Task: estimate the r²SCAN-D4//ωB97X-D3(BJ) result for the gas-phase oxidative addition CuCp + HI → CuHCpI (remark: the same calculation in ωB97M-V missed its lab check on transition metals' reaction enthalpies; a species has a lower, rearranged form; a species is a high-lying triplet, not what would really form).
Answer: enthalpy change from reactants to products at 298 K -38.9 kJ mol⁻¹

Task: estimate the RPBE//rev-vdW-DF2 result for an adlayer of Cp on Al/Cu-terminated η2-CuAl(001) (axes b < c < a) (surface cell area 1.48 nm²) (remark: not checked against measurements).
Answer: mean formation energy per adsorbate at 4.7 per nm², against CH4(g) and H2(g) 7.23 eV

Q: What does PBEsol + Landauer transport give for the bcc Mo Σ9 (114)[1-10] symmetrical tilt grain boundary containing Sc (sitting substitutionally on Mo positions, solute excess counted as 2.37 solute atoms per nm²) (remark: the same calculation in r2SCAN missed its lab check on pure metals' clean boundaries; may not be converged)?
A: The change in specific resistance relative to the clean grain boundary is 0.007 fΩ m², the AR is 0.846 fΩ m², the average electron reflection coefficient is 51.7 % and the area-normalised Landauer conductance, G/A is 0.6113 ×10¹⁵ S/m².

Q: What does rev-vdW-DF2//r²SCAN+rVV10 give for the reaction Y(CH3COO)* + CH3COOH(g) → Y(CH3COO)2* + H* (on O) at a top Y atom (originally bonded to 5 O) on bare bixbyite Y2O3(111) (1.94 nm² cell) (remark: not checked against measurements; a state may be metastable)?
A: The reaction energy ΔE for taking up the ligand is -1.82 eV.

Q: What does GGA-PBEsol give for the band of the rock of CH3 bonded to C (mixed with the wag of CH2 bonded to C and Zn; the 2nd highest in wavenumber of 4 such; one mode per cell) at the reacting site after the step ZnEt2 → ZnEt* + Et* on bare Rh(111) (1.0 nm² cell) (remark: such values missed their lab check in r2SCAN+rVV10; the product may have lower forms)?
A: The harmonic wavenumber is 1096 1/cm.

Q: What does r²SCAN+rVV10 give for a C atom (bonded to 3 F and C; one of 2 alike) of intact adsorbed hexafluoroacetylacetone (enol) on hydroxylated w-ZnO(0001) with a bridging OH coverage of 5.6 nm⁻² (at a coverage of 0.92/nm²) (remark: the slab has an unscreened polarization field; a bond of the surface opens)?
A: The shortest C–F bond is 1.34 angstrom, the largest bonded C–F distance is 1.35 angstrom, the C-C bond distance is 1.55 angstrom and the perpendicular height above the outermost heavy atom of the adsorbate-free substrate is 2.3 angstrom.

Task: estimate the rev-vdW-DF2 result for the band of the bend of CH bonded to two C and Ir (mixed with the C-C stretch of CH bonded to two C and Ir; scissor of CH2 bonded to two C; the highest in wavenumber of 8 such; one mode per cell) at the reacting site after the step O-H* + Ir(EtCp)(cod) → O-Ir(cod)* + EtCpH (cod = 1,5-cyclooctadiene) on α-cristobalite SiO2(101) with 4.9 single silanols per nm² (1.6 nm² cell) (remark: such values missed their lab check in r2SCAN+rVV10; the product may have lower forms).
Answer: harmonic wavenumber 1434 1/cm

Q: What does r²SCAN on HSE06 geometries give for Mg incorporated on the B sublattice next to C incorporated on the N sublattice in hexagonal BN (at the measured lattice, charge +1, spin 1/2, about Cs symmetry, nucleus: Mg with 3 N at 2.01 to 2.10 Å and 1 C at 2.10 Å, part of the defect, 2.01 Å from the atom with the most spin) (remark: the isotropic part lacks core polarization)?
A: The ²⁵Mg isotropic hyperfine coupling constant is 3.87 MHz and the anisotropic ²⁵Mg hyperfine coupling constant b (A∥ = a + 2b) is -0.92 MHz.

Task: estimate the r²SCAN result for the N interstitial in orthorhombic magnesium zinc oxide MgZnO2 (space group Pmc2_1, #26) (chemically ordered alloy) (remark: the spin is unsure; a lower state may be missing).
Answer: unpaired electron count at charge +3 0.0, unpaired electron count at charge +2 1, unpaired electron count at charge +1 2, unpaired electron count at charge 0 1, unpaired electron count at charge -1 0.0 and local magnetic moment on the N atom in charge state +1, within its PAW sphere 0.82 Bohr magnetons

Task: estimate the binary-encounter-Bethe (BEB) theory on G0W0 levels//ωB97X-D3(BJ) result for gaseous NiPr (name: isopropylnitrene) (remark: not checked against measurements).
Answer: k_ion (Maxwellian electrons, kBT = 2 eV) 1.3e-16 m³/s, k_ion (Maxwellian electrons, kBT = 3 eV) 1.3e-15 m³/s, k_ion (Maxwellian electrons, kBT = 5 eV) 1.1e-14 m³/s and k_ion (Maxwellian electrons, kBT = 10 eV) 6.3e-14 m³/s

Q: What does r²SCAN on r²SCAN+rVV10 geometries give for the adsorbed product of the step O-H* + ZrCp(NMe2)3 → O-Zr(C5H5)(NMe2)2* + HNMe2 on OH-terminated amorphous HfO2 (6.7 OH nm⁻²) (at a coverage of 0.84/nm²) (remark: one small patch, and a learned potential made the glass; the product may have lower forms)?
A: The change in vacuum level on adsorption (after minus before) is 0.04 eV.

Task: estimate the LAK on r²SCAN geometries result for a Ga atom (bonded to 5 O; 2.67 Å from the defect) at interstitial H (charge +1; as a hydroxyl; nearest metals Ga at 2.4 Å, Ga at 2.4 Å, Ga at 2.6 Å, Ga at 2.7 Å and Ga at 3.4 Å) in Ga2O3 in the amorphous phase (remark: such values missed their lab check; a learned potential made the glass).
Answer: C_Q (e²qQ/h) of ⁷¹Ga -13.5 MHz

Task: estimate the RPBE result for interstitial N at the coincidence interface of tetragonal MoSi2(110) with O-terminated α-quartz SiO2(0001) (1.59 nm² of interface per solute atom, surface cell ratio 9:7, relative rotation 19°, residual SiO2 strain 4.4% / 4%) (remark: the same calculation in r2SCAN missed its lab check; an idealized interface, with no sites tried inside the SiO2; the partner has distorted; the conductor would break within itself first; the fracture surfaces are metastable; the bare oxygen-rich face may have a lower form).
Answer: free-surface minus interface segregation energy per solute atom (Rice-Wang, negative = embrittling), with the solute on the MoSi2 fracture surface -0.46 eV

Task: estimate the rev-vdW-DF2//r²SCAN+rVV10 result for the ligand transfer O* + SiF4 → O-SiF3* + F*, which hands F to a top Sn atom (originally bonded to 5 O) on clean rutile SnO2(110) surface (1.29 nm² surface cell) (remark: not checked against measurements; sensitive to the slab's thickness).
Answer: initial-state adsorption energy E_ads (negative values indicate binding) -0.60 eV, reaction energy ΔEr from the isolated reactants to the product -1.46 eV and reaction energy ΔE = E(product) − E(separated reactants), most favorable site found -1.45 eV

Task: estimate the r²SCAN result for an In atom (neighbours O at 2.15, 2.18, 2.20 and 2.33 Å; H at 1.74 Å; nearest metal Zn at 3.33 Å; 1.74 Å from the defect) at interstitial H (charge -1; as H on metal; nearest metals In at 1.7 Å, Zn at 2.2 Å, Ga at 3.0 Å, In at 3.1 Å and In at 3.5 Å) in amorphous In-Ga-Zn oxide (In:Ga:Zn = 10:1:1) (remark: not checked against measurements; a learned potential made the glass; usually not the lowest form at this charge; includes a lasting rearrangement of the glass; without the cell's charged background, about 0.2 eV higher per unit of positive charge; with the core hole its sign may differ).
Answer: In 1s BE shift (initial state only) vs. mean In BE of the defect-free film 0.47 eV and change in the atom's initial-state In 1s binding energy on introducing the defect 0.04 eV

Q: What does r²SCAN give for an O atom (bonded to 1 In and 3 Ga; 2.67 Å from the defect) at an O vacancy (charge 0; the missing O was bonded to 1 In and 3 Ga; nearest metals Ga at 1.4 Å, In at 2.0 Å, Ga at 2.3 Å, Ga at 2.6 Å and Ga at 3.5 Å) in amorphous 1:2:1 indium-gallium-zinc oxide (remark: such values missed their lab check; a learned potential made the glass; the sign means little, as η is near 1)?
A: The C_Q (e²qQ/h) of ¹⁷O is -3.18 MHz and the EFG tensor asymmetry is 0.97.

Q: What does r²SCAN give for interstitially incorporated Sn in amorphous La2O3 (charge state +2, ground-state site in each structural model, averaged over models) (remark: a learned potential made the glass)?
A: The QTAIM charge of Sn is 1.23 e and the total magnetic moment is 0.0 Bohr magnetons.

Q: What does DD-r²SCAN give for La incorporated on the Zr sublattice next to Cl incorporated on the O sublattice in m-ZrO2 (most stable geometry for each charge state) (remark: not checked against measurements)?
A: The lowest principal elastic dipole moment at charge 0 (positive sign: defect expands the lattice) is 9.2 eV, the intermediate principal elastic dipole component, charge 0 (sign convention: positive = expansive) is 23.8 eV and the largest principal value of the elastic dipole tensor in charge state 0 (positive for lattice expansion) is 39.5 eV.

Q: What does PBE0-D3(BJ)//ωB97X-D3(BJ) give for the gas-phase abstraction Ir(Me-amd)(CO)2 + CH3 → Ir(CH3NC(CH2)NCH3)(CO)2 + CH4 (Me-amd: N,N'-dimethylacetamidinate) (remark: the same calculation in ωB97M-V missed its lab check on activation energies)?
A: The doublet TS enthalpy relative to isolated reactants (T = 298 K) is 23.8 kJ mol⁻¹.

Q: What does HSE06 give for oxygen interstitial (O_i) in a-In-Ga-Zn-O with In:Ga:Zn = 2:1:2 (at a site where it rests at charge 0 as a peroxide ion, with O bonded to Zn at 1.99 Å, Zn at 2.05 Å, and O bonded to Ga at 2.10 Å, In at 2.24 Å, Zn at 2.25 Å) (remark: a learned potential made the glass; not checked against measurements, and a related check on crystals missed; one site in one model)?
A: The (0/2−) charge transition level above the VBM is 1.39 eV.

Task: estimate the r²SCAN result for an In atom (bonded to 6 O; 3.19 Å from the defect) at interstitial H (charge +1; as a hydroxyl; nearest metals Zn at 2.5 Å, Zn at 2.5 Å, Zn at 2.6 Å, In at 2.7 Å and In at 3.2 Å) in amorphous 2:1:3 indium-gallium-zinc oxide (remark: such values missed their lab check, which had only other elements; a learned potential made the glass; includes a lasting rearrangement of the glass).
Answer: indium-115 quadrupolar coupling C_Q 264 MHz and EFG tensor asymmetry 0.75

Task: estimate the one-shot HSE06 on r²SCAN+rVV10 orbitals and geometries result for a free-standing (01-11) film of 6 cation layers cut from hexagonal (P-3m1) La2O3 (indexed on a 3.9 × 3.9 × 6.1 Å cell, 2×1 cell, with 3 HF taken up on each face per 55 Å² cell) (remark: not checked against measurements; sensitive to the arrangement of H).
Answer: ionization energy shift with respect to the bare film (referenced to the bulk band edge, average of both faces) 0.49 eV

Q: What does r²SCAN+rVV10 give for the band of the O-H stretch of weakly hydrogen-bonded OH bonded to two Al (the 3rd highest in wavenumber of 3 such; one mode per cell) at the reacting site after the step Ru(dmbd)(CO)3 → Ru(dmbd)(CO)2* + CO (dmbd = 2,3-dimethylbutadiene) on hydroxylated α-Al2O3(0001) surface with 15.3 bridging OH groups per nm² (cell area 1.4 nm²) (remark: the product may have lower forms)?
A: The mean bond distance of the stretching bonds is 0.964 angstrom, the longitudinal Cartesian force constant between the bonded atoms is 46.7 eV/Å² and the hydrogen-bond length from H to the metal atom Ru is 2.580 Å.

Task: estimate the harmonic transition-state theory on r²SCAN+rVV10//rev-vdW-DF2 result for SiClI3(ads) → SiI3(ads) + Cl(ads) on hexagonal MoSi2(10-11) (Si termination) (remark: the same calculation in rev-vdW-DF2 missed its lab check on barriers; the surface itself rearranges).
Answer: log10 of the forward rate constant in s⁻¹ at 200 °C 2.0, log10 of the forward rate constant in s⁻¹ at 300 °C 3.9, log10 of the forward rate constant in s⁻¹ at 400 °C 5.3 and log10 of the reaction probability per incident gas molecule at 300 °C -7.6